compound  case  theory  remark  thermochemical threshold Eth(0 K) [eV]
F⁻ + CFCl₂⁺ ion-pair channel of gas-phase CF₂Cl₂ under electron impact  -  PBE0-D3(BJ)//ωB97X-D3(BJ)  not checked against measurements  9.74
the gas-phase dissociative ionization e⁻ + GeCl3(OtBu) → GeCl2(OtBu) + Cl⁺ + 2 e⁻  -  ωB97M-V//ωB97X-D3(BJ)  not checked against measurements  16.85
gas-phase electron-impact dissociative ionization HfCl₂Br₂ + e⁻ → Cl⁺ + HfClBr₂ + 2e⁻  -  r2SCAN-D4//ωB97X-D3(BJ)  not checked against measurements  18.27
gas-phase dissociative ionization e⁻ + GeCl3(OMe) → GeCl3 + OCH3⁺ (rearranged) + 2 e⁻  -  ωB97M-V//ωB97X-D3(BJ)  not checked against measurements  10.75
F atom elimination from NbO₂F upon gas-phase electron capture to leave the NbO₂⁻ anion  -  PBE0-D3(BJ)//ωB97X-D3(BJ)  not checked against measurements  4.28
the gas-phase dissociative ionization e⁻ + HfCl2(NH3) → HfCl2⁺ + NH3 + 2 e⁻  -  r2SCAN-D4//ωB97X-D3(BJ)  not checked against measurements  8.28
the gas-phase ion-pair formation e⁻ + TaCl4Br → TaCl3Br⁺ + Cl⁻ + e⁻  -  ωB97M-V//ωB97X-D3(BJ)  not checked against measurements  7.11
gas-phase dissociative electron attachment e⁻ + TaCpCl4 → TaCpCl3 + Cl⁻  -  B2GP-PLYP-D3(BJ)//ωB97X-D3(BJ)  not checked against measurements  -0.06
the gas-phase dissociative ionization e⁻ + CF3C≡CH → CF2CCH⁺ + F + 2 e⁻  parent molecule: 3,3,3-trifluoropropyne  B2GP-PLYP-D3(BJ)//ωB97X-D3(BJ)  this method's mean absolute error is over its lab check's limit  13.03
the gas-phase dissociative ionization e⁻ + MoO2(OH) → MoO2⁺ + OH + 2 e⁻  -  r2SCAN-D4//ωB97X-D3(BJ)  not checked against measurements  13.51
gas-phase dissociative ionization e⁻ + Ir(NMe2)3 → Ir(NMe2)2⁺ + NMe2 + 2 e⁻  -  ωB97M-V//ωB97X-D3(BJ)  not checked against measurements; a ground state's spin is unsure  10.02
the gas-phase dissociative electron attachment e⁻ + AlHI → AlH + I⁻  -  PBE0-D3(BJ)//ωB97X-D3(BJ)  not checked against measurements  -0.58
the gas-phase dissociative electron attachment e⁻ + OsI2 → OsI⁻ + I  -  PBE0-D3(BJ)//ωB97X-D3(BJ)  not checked against measurements; includes a large, rough spin-orbit shift  1.18
gas-phase dissociative electron attachment e⁻ + Hf(NH2)2(NMe2)2 → Hf(NH2)2(NMe2) + NMe2⁻  -  r2SCAN-D4//ωB97X-D3(BJ)  not checked against measurements  3.39
the gas-phase dissociative ionization e⁻ + SbH2I → SbHI + H⁺ + 2 e⁻  -  r2SCAN-D4//ωB97X-D3(BJ)  not checked against measurements  16.18
dissociation of an isolated HfOCl₂ molecule into HfOCl and Cl⁻ upon capture of a free electron  -  PBE0-D3(BJ)//ωB97X-D3(BJ)  not checked against measurements  1.36
gas-phase dissociative ionization e⁻ + In(OMe)3 → In(OMe)2⁺ + OCH3 + 2 e⁻  -  CCSD(T)//ωB97X-D3(BJ)  not checked against measurements  10.36
gas-phase electron–HfOCl₂ collision process yielding the HfOCl⁺ fragment ion, a neutral Cl atom and 2 free electrons  -  B2GP-PLYP-D3(BJ)//ωB97X-D3(BJ)  not checked against measurements  12.60
the gas-phase dissociative electron attachment e⁻ + Et2O → CH3CHOCH2CH3 + H⁻  parent molecule: diethyl ether  B2GP-PLYP-D3(BJ)//ωB97X-D3(BJ)  not checked against measurements  3.41
the gas-phase dissociative electron attachment e⁻ + MnO(OH) → MnO + OH⁻  -  ωB97M-V//ωB97X-D3(BJ)  not checked against measurements; spin-contaminated  2.04
gas-phase ion-pair formation e⁻ + Mo(CO)2(PMe3) → Mo(CO)2⁻ + PMe3⁺ + e⁻  -  B2GP-PLYP-D3(BJ)//ωB97X-D3(BJ)  not checked against measurements  9.15
gas-phase dissociative electron attachment e⁻ + InEt3 → InEt2 + C2H5⁻  -  B2GP-PLYP-D3(BJ)//ωB97X-D3(BJ)  not checked against measurements  2.73
gas-phase dissociative ionization e⁻ + Al(NMe2)2 → Al(NMe2)⁺ + NMe2 + 2 e⁻  -  CCSD(T)//ωB97X-D3(BJ)  not checked against measurements  9.92
the gas-phase dissociative ionization e⁻ + 4-NCC6H4NH2 → C7H4N⁺ (SMILES N#Cc1cc[c]cc1) + NH2 + 2 e⁻  parent molecule: 4-aminobenzonitrile  PBE0-D3(BJ)//ωB97X-D3(BJ)  -  13.43
Cl⁻ + WF₂⁺ ion-pair channel of gas-phase WF₂Cl under electron impact  -  CCSD(T)//ωB97X-D3(BJ)  not checked against measurements  8.91
reaction Si(SiH₃)F₃(g) + e⁻ → SiF₃⁻(g) + SiH₃(g)  -  B2GP-PLYP-D3(BJ)//ωB97X-D3(BJ)  not checked against measurements  1.19
the gas-phase dissociative ionization e⁻ + SeCl(SMe) → Se(SMe) + Cl⁺ + 2 e⁻  -  CCSD(T)//ωB97X-D3(BJ)  not checked against measurements  15.24
I atom elimination from CBr₃I upon gas-phase electron capture to leave the CBr₃⁻ anion  -  ωB97M-V//ωB97X-D3(BJ)  not checked against measurements  -0.68
Br atom elimination from GeHBr upon gas-phase electron capture to leave the GeH⁻ anion  -  r2SCAN-D4//ωB97X-D3(BJ)  not checked against measurements  2.19
gas-phase dissociative electron attachment e⁻ + Mo(NtBu)2(OH)2 → Mo(NtBu)2(OH) + OH⁻  -  B2GP-PLYP-D3(BJ)//ωB97X-D3(BJ)  not checked against measurements  2.84
electron-induced heterolytic dissociation PtCl₂(CO) → PtCl₂⁻ + CO⁺ in the gas phase  -  B2GP-PLYP-D3(BJ)//ωB97X-D3(BJ)  not checked against measurements  12.26
gas-phase dissociative electron attachment e⁻ + Si(allyl)F3 → SiF3⁻ + allyl  -  ωB97M-V//ωB97X-D3(BJ)  not checked against measurements  1.13